We ran PBEsol on orthorhombic La₂Ni₃Pd₂Au₂ in #42 (remark: doubtful: the cell and its end members may not have kept one structure) and found that its mixing energy relative to La₂Ni₃Pd₄ and La₂Ni₃Au₄ in the Fmmm structure is -20.29 meV per atom.